When PbMg(CO3)2 (R32) is calculated with r2SCANh, the net magnetic moment μ is 0.00 μ_B/atom.
When TiGe2O6 (Pmn21) is calculated with DD-r2SCANH with spin-orbit coupling, the DD-r2SCANH minimum direct gap minus fundamental gap is 0.00 eV.
When MnPSe4 (I-4) is calculated with r2SCAN meta-GGA, the average volume per atom is 26.5 Å³/atom.
When RbTlSe (Pnma) is calculated with r2SCAN+rVV10, the mass density is 5.85 g/cm3, the energy above the convex hull of competing phases is -42 meV/atom and the E_coh per atom is 2.85 eV per atom.
We ran r2SCAN fit to orders on MnCuAsS (Cmcm) (transition: Néel) and found that its paramagnetic Curie temperature θp by total-energy mapping of magnetic orders is -437 K.
We ran r2SCAN meta-GGA on Sr2AuAs (Fm-3m) and found that its net magnetic moment μ is 0.00 μ_B/atom.
We ran DFT (PBE) on CsAuTe (Cmcm) and found that its calculated direct gap Eg^dir is 1.86 eV.
We ran r2SCAN meta-GGA on La5NiGa4 (P-1) and found that its average volume per atom is 27.0 Å³/atom.